[PET-MAD-S 1.6+D3(BJ) (machine-learned potential)] Sc5AlN6 (space group C2/m): isotropic shear modulus μ (Hill approximation) = 170.6 GPa, Hill-averaged Young's modulus = 403.7 GPa
[RPBE] HfZr3N4 (space group P4/mmm, #123), (001)-plane biaxial strain: +2.4% (remark: doubtful: it includes the strain energy of another functional's geometry): strain energy = 9.345 meV atom⁻¹
[PET-MAD-S 1.6 (machine-learned potential)] Cs4ClBr3 (space group Cmmm, #65), (001)-plane biaxial strain: -1%: strain energy = 0.889 meV atom⁻¹, mean in-plane stress σ∥ (positive = tensile) = -0.375 GPa
[DFT-PBEsol] Al8C3Si3 (space group C2/m, #12): average DOS within approximately ±0.4 eV of the Fermi level = 0.253 states/eV per atom
[DFT-r2SCAN] W3Ge2Si4 (space group Cm, #8), at p = 2 GPa: atomic volume = 13.8 A^3/atom
[EAM (force field)] L10 CoNi (space group P4/mmm, #123): relative energy vs. R-3m ordering = 28.60 meV atom⁻¹
[revTPSS] Pd2Si (dipalladium silicide) (space group P63/mmc, #194): average DOS within approximately ±0.2 eV of the Fermi level = 0.445 states/eV per atom
[SevenNet-l3i5 (machine-learned potential)] Li2HOCl (space group Pnma, #62): ΔEf = -1.68 eV/atom
[DFT-PBE] Ru (elemental ruthenium), (10-10)-plane biaxial strain: -3%: average DOS within approximately ±0.2 eV of the Fermi level = 0.771 states/eV per atom, average vF = 6.926 10⁵ m/s, strain energy = 55.68 meV atom⁻¹, mean in-plane stress σ∥ (positive = tensile) = -22.57 GPa
[DFT-PBEsol] NbCrSe2 (space group P-6m2), +2% biaxial strain in the (10-10) plane (remark: not the ground state): atomic volume = 21.0 A^3/atom
[DFT-PBE] AgAlSn (space group I4mm, #107) (remark: doubtful: it includes the strain energy of another functional's geometry): ΔEf = 0.09 eV/atom
[DFT-HSE06] InGa2P2As (space group P3m1, #156), at p = 6 GPa: calculated direct band gap = 1.437 eV
[EAM (force field)] Mg2Pb (dimagnesium plumbide) (space group Fm-3m, #225), (001)-plane biaxial strain: +0.75% (remark: without LO-TO splitting): ω_max(Γ) = 162 1/cm
[DFT-PBE] CdMgSTe (space group R3m), +1% biaxial strain in the (10-10) plane: atomic volume = 29.8 A^3/atom
[DFT-PBE] CoNi3Si8 (space group Cmmm, #65): atomic volume = 13.2 A^3/atom
[SevenNet-l3i5 (machine-learned potential)] Pb2ZrTiO6 (lead zirconate titanate 50/50) (space group R3m, #160): atomic volume = 14.0 A^3/atom
[DFT-r2SCAN] In2SeS (space group P-6m2, #187): electron effective mass = 0.14 m_e
[AM05+U] Li3Fe3PdO8 (space group R-3m, #166), biaxially strained by +1.6% in the (0001) plane, cell otherwise fixed: maximum spin magnetic moment on a single atom = 4.274 Bohr magnetons
[PET-OMAD-S (machine-learned potential)] TaWMoS6, atomically thin sheet, in-plane strain: +2.4%, biaxial: lowest optical phonon frequency at Γ (imaginary shown as negative) = 87.27 1/cm
[DFT-PBEsol] alpha-Mg3Bi2 (space group P-3m1): atomic volume = 27.5 A^3/atom
[r2SCAN+rVV10] YCd3 (space group Fm-3m, #225), at p = 4 GPa: average DOS within approximately ±0.2 eV of the Fermi level = 0.283 states/eV per atom, average vF = 9.309 10⁵ m/s
[DFT-r2SCAN] luzonite Ga3AlAs4 (space group P-43m, #215), at p = 2 GPa: lowest optical phonon frequency at Γ (imaginary shown as negative) = 78.79 1/cm, average high-frequency dielectric constant = 10.35
[DFT-PBEsol] Ag2CuSn (space group P3m1, #156): average DOS within approximately ±0.2 eV of the Fermi level = 0.346 states/eV per atom
[WC] rock-salt ScS (space group Fm-3m): average DOS within approximately ±0.2 eV of the Fermi level = 0.504 states/eV per atom, average vF = 7.575 10⁵ m/s, isotropic shear modulus μ (Hill approximation) = 61.13 GPa, Hill-averaged Young's modulus = 155.8 GPa, elastic tensor component C11 = 279.1 GPa, elastic tensor component C12 = 33.08 GPa
[DFT-PBEsol] TiNbGe2Si2 (space group C2): average DOS within approximately ±0.2 eV of the Fermi level = 0.280 states/eV per atom
[DFT-PBEsol] ZrPtGe (space group F-43m, #216) (remark: without LO-TO splitting): ω_max(Γ) = 212 1/cm
[rev-vdW-DF2] InGa5N6 (space group R3, #146), (11-20)-plane biaxial strain: +0.8%: electron effective mass = 0.11 m_e
[rev-vdW-DF2] BN (space group Fmm2), -2% uniaxial strain along [001]: longest N bond length in the first coordination shell = 1.444 Å, mean transverse strain ε_trans = 0.012 %
[DFT-PBEsol] CrGeTe3 (chromium germanium tritelluride), atomically thin sheet: length of lattice vector a = 6.788 Å, average nearest-neighbour interatomic distance = 2.584 Å, thickness between the outermost atoms = 3.401 Å, shortest center-to-vertex distance in the Te coordination polyhedron = 2.600 Å, longest Te bond length in the first coordination shell = 2.728 Å
[PET-MAD-S 1.6 (machine-learned potential)] In2Al2BN5 (space group R3m): elastic tensor component C11 = -1465 GPa, elastic tensor component C12 = 1859 GPa, elastic tensor component C13 = 105.2 GPa, elastic tensor component C33 = 447.6 GPa, elastic tensor component C44 = -26.95 GPa
[DFT-PBEsol] MgZnO2 (space group P-4m2, #115): lowest optical phonon frequency at Γ (imaginary shown as negative) = 110.9 1/cm
[r2SCAN+D4] Al (aluminium), at p = 3 GPa: calculated band gap Eg = 0.00 eV [lab value: Al (Fm-3m) at ambient pressure: band gap 0 eV (a metal, no gap)]